Simulation summary

- α-quartz SiO2 [P3221, No. 154], Si vacancy next to a P-for-Si substitution, charge -3, C1 symmetry: PBEsol at r2SCAN's lattice (remark: further local modes may be missing) shortest P–O bond length at the defect 1.460 angstrom